DFT results

compound & space group & case & theory & E_vac − EF [eV] & lab value \\
\hline
C49 titanium disilicide & Cmcm & (131) facet & r²SCAN & 4.49 & TiSi2 (Fddd): work function 4.1 eV \\
La5Sb4Te & Immm & (001) surface & r²SCAN+rVV10 & 2.87 & - \\